DFT results

Q: What does r²SCAN give for HfTi2Cr2N5 (space group R3m) (R3m-type order, 10% pairs of dissimilar atoms) (remark: not the ground state)?
A: The magnetic moment per atom is 0.55 μB/atom.

Task: estimate the r²SCAN result for Sc2FeAlC (space group P4/mmm) (at 3 GPa).
Answer: near-Fermi-level density of states (DOS, window half-width ≈ 0.2 eV) 0.485 states/eV per atom

Q: What does EV93 give for CaTiPb2O6 (space group F-43m)?
A: The orientationally averaged electronic relative permittivity ε_r,∞ is 6.186, the static refractive index n(0) averaged over directions is 2.487 and the birefringence n_∥ − n_⊥ relative to the optic axis is 0.000.

Q: What does HSE06 give for Ga2S3 (space group I41md) (+1% uniaxial strain along [001])?
A: The theoretical direct band gap is 3.676 eV, the ΔE vs. the undeformed cell is 0.319 meV per atom and the σ_uniaxial (tensile > 0) is 0.549 GPa.
Experimentally, unstrained Ga2S3 (Cc) has a band gap of 3.2 eV.

Task: estimate the r²SCAN result for HZO (space group Cmmm) ([100], [001] shear strain component = +1.5%).
Answer: direction-averaged hole mass m_h (harmonic mean) 1.938 m_0, ΔE vs. the undeformed cell 0.980 meV per atom and shear stress 1.652 GPa

Q: What does LDA give for Heusler MnCo2Ge (-3% equibiaxial strain in (001))?
A: The mean atomic volume is 10.8 Å³ per atom.

Q: What does HSE06 give for InScZnO4 (space group R3m)?
A: The theoretical bandgap energy is 3.42 eV.

Q: What does PET-OMat-S (machine-learned potential) give for CoPtNi2Al4 (space group I4mm) (remark: without LO-TO splitting)?
A: The ω_max(Γ) is 350 cm^-1.

Q: What does PBEsol give for PdCo3GeSi3 (space group R3) (pressure: 20 GPa)?
A: The mean atomic volume is 10.9 Å³ per atom.

Task: estimate the PBEsol result for Ag2Cu3Al5 (space group Cm) (-2.4% equibiaxial strain in (100)).
Answer: mean atomic volume 14.6 Å³ per atom

Q: What does PBEsol give for Ta3V3N10 (space group Amm2) (under biaxial strain of +1% in the (001) plane, other dimensions fixed)?
A: The direction-averaged hole mass m_h (harmonic mean) is 0.415 m_0, the ΔE vs. the undeformed cell is 3.112 meV per atom and the direction-averaged in-plane stress σ_ip (positive for tension) is 4.505 GPa.

Q: What does HSE06 give for RbLiH2Br2Cl2 (space group P1)?
A: The energy relative to the C2 ordering with 67% unlike pairs is 3.762 meV per atom.

Q: What does SevenNet-0 (machine-learned potential) give for La5As4Bi (space group I4/mmm)?
A: The lowest zone-centre optic mode frequency (negative when imaginary) is 31.45 cm^-1.

Q: What does HSE06 give for ytterbium(II) iodide (space group Pnnm) ([001], [100] shear strain component = +5.4%)?
A: The onset of the high-absorption region (α ≥ 10/μm) is 5.529 eV, the reflectance (589 nm) is 10.43 %, the n at 589 nm is 1.954, the optical constant k at λ = 589 nm is 0.000, the n at 193 nm is 2.698 and the optical constant k at λ = 193 nm is 1.066.

Task: estimate the PET-OMat-S (machine-learned potential) result for Ti2MnIr2PdMg2 (space group P-4m2).
Answer: ΔE_f -0.52 eV atom⁻¹

Q: What does DD-RSH-CAM give for CuInSiTe4 (space group I-4)?
A: The theoretical bandgap energy is 1.96 eV.